DFT results

## AgCaPO4 [No. 82]
PBE0 results
calculated bandgap: 4.78 eV